Simulation summary

PBEsol gives a neutral Tl self-interstitial in GdTlS2 [No. 166] (28-atom supercell, elemental reference states) an energy of formation of 2.12 eV.
r2SCAN gives a neutral Os vacancy in BaOs4Sb12 [Im-3] (34-atom cell, from the pure elements) an energy of formation of 1.14 eV.
WC predicts that a neutral Mg-on-Rh antisite in Mg6RhPt [C2/m] (32-atom cell, from the pure elements) (remark: doubtful: it includes the strain energy of another functional's geometry) has an energy of formation of 1.10 eV.
PBEsol gives a neutral vacancy on the Ti sublattice (site 2 of 2) in TiSi2C3 [No. 8] (48-atom supercell, elemental reference states) an energy of formation of 5.94 eV.